When Pb4SSeTe2 in Pmm2 is calculated with DFT (PBE), the hole effective mass m_h* harmonically averaged over directions is 0.127 m_0.
When NiCoRuSi₆ in P3m1 (+1.5% biaxial strain in the (0001) plane, other dimensions held) is calculated with optB88-vdW, the theoretical VBM–CBM gap is 0.00 eV.